{"compound": "elementary step Ir(CH₂CHCH₂)* + O* → Ir(CH₂CCH₂)* + OH* on Ir(111)", "method": "r2SCAN+rVV10//rev-vdW-DF2", "remark": "this method puts whole depositions too far uphill", "reaction energy E_rxn, non-interacting separate adsorbates [eV]": 0.60}
{"compound": "quartz (SiO₂)", "space_group": "No. 154", "system": "vacancy–H complex (v_Si–Hᵢ), charge +1, C1 symmetry, local vibrational mode: the highest of 3 found about its light atoms, mainly a stretch of O-H", "method": "PBEsol at r2SCAN's lattice", "remark": "further local modes may be missing; may depend on the cell's size and k-points", "harmonic wavenumber [cm-1]": 3615}
{"compound": "gaseous SiH3(NEt2)", "system": "name: (diethylamino)silane", "method": "ωB97X-D3(BJ)", "shortest centre–ligand Si–H bond distance [Å]": 1.487, "largest Si–H separation between centre and ligand [Å]": 1.497, "r(Si-N) [Å]": 1.717, "smallest hydrogen–silicon–hydrogen angle [degrees]": 107, "∠(H–Si–H)_max [degrees]": 111, "narrowest H–Si–N angle [degrees]": 108}
{"compound": "amorphous InGaZnO₄", "system": "Ga atom (bonded to 4 O; 3.57 Å from the defect) at an O vacancy (charge +2; the missing O was bonded to 2 In and 1 Ga; nearest metals In at 2.3 Å, In at 2.5 Å, Ga at 3.0 Å, In at 3.2 Å and Ga at 3.4 Å)", "method": "r2SCAN meta-GGA", "remark": "not checked against measurements; a learned potential made the glass; without the cell's charged background, about 0.2 eV higher per unit of positive charge; with the core hole its sign may differ", "initial-state Ga 1s binding energy relative to the average for gallium in the defect-free film [eV]": 0.01, "defect-induced initial-state shift in the Ga 1s binding energy of the same atom [eV]": 0.04}
{"compound": "Pca2₁ ZrO₂ with 3.12% Ba on cation sites, compensated by vacancies on 1.56% of O sites", "system": "(001) film at -2% biaxial strain, one quasi-random Zr31BaO63 cell, lowest unconstrained path found for polarization reversal in 32 formula units", "method": "r2SCAN+rVV10", "V_TS per cation [Å^3]": 33.36, "calculated band gap (at the transition state) [eV]": 4.24}
{"compound": "MoO₂Cl₂ on the unhydroxylated clean wz-ZnO(101̄0) surface", "system": "coverage 0.75 per nm², intact", "method": "RPBE-D3//r2SCAN+rVV10", "remark": "not checked against measurements; partly dissociated, with a bond stretched by over 18%; at best metastable, as a reacted form is lower in r2SCAN+rVV10", "electronic adsorption energy ΔE_ads, exothermic negative [eV]": -2.76}
{"compound": "wurtzite AlN", "space_group": "P63mc", "system": "interstitial C, charge +3, spin 1/2, about C3v symmetry, nucleus: Al with 4 N at 1.87 to 1.92 Å, 3.94 Å from the atom with the most spin, mean of 3 alike", "method": "HSE06 hybrid DFT", "remark": "this charge is never the stable one; a lower, rearranged state exists; the isotropic part lacks core polarization", "smallest-magnitude principal value of the ²⁷Al hyperfine tensor [MHz]": 3.10, "aluminum-27 A-tensor principal value ranked second by magnitude [MHz]": 3.37, "aluminum-27 A-tensor principal value with the largest magnitude [MHz]": 4.08}
{"compound": "amorphous Ga–Zn mixed oxide, Ga:Zn = 2:1 in at.%", "method": "r2SCAN meta-GGA", "remark": "a learned potential made the glass", "Ga–O bond length (mean) [Å]": 1.879, "Zn–O bond length (mean) [Å]": 2.002, "mean coordination number (CN) of Ga": 4.24, "mean coordination number (CN) of Zn": 4.12, "mean coordination number (CN) of O": 3.15}
{"compound": "one In atom on substrate-free graphene with a V_6 hole (one C6 ring removed) and one F attached to each of its 6 rim atoms", "method": "r2SCAN+rVV10", "remark": "this method missed its lab check; may not be converged", "transition-state energy relative to the isolated atom, for passage through the sheet [eV]": -0.47, "energy change on moving one In atom from the bulk to the transition state for crossing the sheet [eV]": 2.18, "relative energy of the pass-through transition state (zero: adatom on pristine sheet) [eV]": 0.47}
{"compound": "hydroxylated m-HfO₂(1̄11) surface (OH coverage: 2.3 nm⁻² terminal, 2.3 nm⁻² bridging)", "system": "band of the bend of OH bonded to two Hf (the higher in wavenumber of 2 such; 2 modes per cell) at the reacting site before the step OH* + EtSH → SEt* + H2O, 1.3 nm² cell", "method": "rev-vdW-DF2", "remark": "not checked against measurements", "out-of-plane IR intensity per cell [km/mol]": 1.4}
{"compound": "Mo(cyclo[CCHCHCHCH]) adspecies on the (111) surface of molybdenum", "method": "rev-vdW-DF2", "total net Bader charge summed over the adsorbate atoms [e]": -0.92, "work function change upon adsorption at one adsorbate per 1.2 nm² [eV]": -0.22, "highest harmonic wavenumber of the adsorbate [cm-1]": 3097}
{"compound": "SiI₄ on amorphous Al₂O₃ with 7.2 OH/nm²", "system": "coverage 0.90 per nm², intact", "method": "r2SCAN+rVV10", "remark": "one small patch, and a learned potential made the glass; the surface is metastable, as it has a lower form; at best metastable, as a reacted form is lower in r2SCAN+rVV10", "q_ads (Bader, net) [e]": 0.08, "E_vac(after adsorption) − E_vac(before adsorption) [eV]": 1.45}
{"compound": "slab model of the monoclinic ZrO₂ (001) surface (P21/c, free-standing, 2 cation layers)", "system": "in-plane lattice relaxed, with areas as cut, bare", "method": "r2SCAN+rVV10", "remark": "not checked against measurements; the film left that phase as it relaxed, and what it became depends on the search; the k-mesh can miss a band edge", "ionisation energy (mean of both faces) [eV]": 8.58, "mean of the top- and bottom-surface EAs [eV]": 3.50, "calculated band gap (counting any surface states) [eV]": 5.08}
{"compound": "gaseous SH(NMe2)⁺", "system": "doublet, cation of: (dimethylamido)hydridosulfur", "method": "ωB97X-D3(BJ)", "Hirshfeld partial charge on sulfur [e]": 0.34, "Hirshfeld (stockholder) charge of the terminal H directly attached to the central S [e]": 0.13, "net charge on the dimethylamino ligand from Hirshfeld population analysis [e]": 0.53, "Hirshfeld atomic spin population of sulfur": 0.40, "Hirshfeld spin population on the terminal H atom bonded to the central S": 0.01, "dimethylamido ligand spin population from Hirshfeld analysis": 0.58}
{"compound": "hexagonal GaN", "system": "Ge on the Ga site (Ge_Ga), charge +1, no free-carrier scattering, 1e20 defects/cm³, averaged over directions", "method": "PBEsol (partly with r2SCAN force constants) + T-matrix and Boltzmann transport", "remark": "the same calculation in r2SCAN missed its lab check on dopants that give free carriers; the defect's scattering is probably a little low", "lattice thermal conductivity at 300 K with defect scattering from force-constant changes only [W/(m K)]": 198}
{"compound": "zinc-blende BP", "system": "In on the B site (In_B)", "method": "r2SCAN meta-GGA", "Q_Bader(In), q = 0 [e]": 0.80}